crystal & space group & system & method & remark & highest optical phonon frequency at Γ [cm^-1] \\
\hline
CoZn$_2$MnSe$_4$ & P$\bar{4}$2m, no. 111 & -0.75% uniaxial strain along [001] & r2SCAN meta-GGA & without LO-TO splitting & 255 \\
RbKCd2As2 & P-3m1 & - & r2SCAN meta-GGA & without LO-TO splitting & 194 \\